First-principles data

Within RPBE, Ti-alloyed Al(111), with a top-layer Ti fraction of 0.25 (remark: the added element's arrangement is assumed) is found to have a work function Φ of 3.98 eV.